{"formula": "Ti3NbAl12", "sg": "Im-3m", "xc": "HSE06 hybrid DFT", "D(E) averaged from about 0.4 eV below to about 0.4 eV above EF [states/eV per atom]": 0.448}